Computed values

r2SCAN+rVV10 predicts that a substrate-free film of 6 cation layers cut parallel to (0001) from a wurtzite-type AlN crystal (P63mc) (2×2 surface unit cell (33 Å²) with 1 each of OH⁻ and H⁺ adsorbed on the positive and negative sides, respectively) (remark: not checked against measurements; includes the effect of the field from its faces' net charge; it may have no barrier to the lower form; only metastable) has a surface excess stress per side of the slab, parallel to the 6.20 Å cell axis (negative if compressive) of -6.64 N/m, an excess stress per surface transverse to the 6.20 Å cell edge (positive values tensile) of -6.62 N/m and a per-face excess shear stress magnitude along the 6.20 Å cell vector of 0.00 N/m.